S-substituted GaAs (F-43m, 3.7% S occupancy on the As site, 8.1×10²⁰ cm⁻³), periodic array of neutral dopants, at the undoped r2SCAN lattice, no spin-orbit coupling | LAK on r2SCAN geometries (remark: the same calculation in HSE06 missed its lab check) | calculated ΔE_g on doping (host-like band edges) -0.193 eV
TiF4* → TiF3* + F* on Si-terminated C54-TiSi2(111) (8.8 preadsorbed Si/nm²), 1.36 nm² cell | harmonic transition-state theory on r2SCAN+rVV10//rev-vdW-DF2 (remark: the same calculation in rev-vdW-DF2 missed its lab check on clean surfaces' barriers; DFT didn't follow the whole path; the saddle is mainly another motion than the bond's breaking) | log10 k_f(200 °C) in s⁻¹ 6.1 | log10 k_f(300 °C) in s⁻¹ 7.1 | log10 k_f(400 °C) in s⁻¹ 7.7 | log10(k_rev/s⁻¹) at 300 °C, per site at unit coverages 5.9 | reactive sticking coefficient at 300 °C (log10) -5.5
α-Ga2O3, gallium vacancies, charge -3, no free-carrier scattering, averaged over directions | r2SCAN + T-matrix and Boltzmann transport (remark: this method missed its lab check on dopants that give free carriers; the defect's scattering is probably a little low; the change in the bonds probably reaches beyond the atoms calculated; a lower structure may have been missed; this charge state may not be the stable one) | lattice thermal conductivity at 300 K for a defect concentration of 1 × 10¹⁷ cm⁻³ 16.3 W/(m K) | κ_ph (T = 300 K, n_def = 1 × 10¹⁸ cm⁻³) 16.3 W/(m K) | phonon contribution to the thermal conductivity at 300 K with 1 × 10¹⁹ defects per cm³ 15.9 W/(m K) | κ_L at 300 K with 1 × 10²⁰ defects/cm³ 13.1 W/(m K) | phonon heat conductivity for 1 × 10²¹ defects per cubic centimeter at 300 K 7.08 W/(m K)
GaAs (F-43m) with C on 1.56% of the Ga sites (3.4×10²⁰ cm⁻³), periodic array of neutral dopants, at the undoped r2SCAN lattice | DFT (r2SCAN) (remark: not checked against measurements) | calculated ΔE_g from dopant-induced strain only 0.050 eV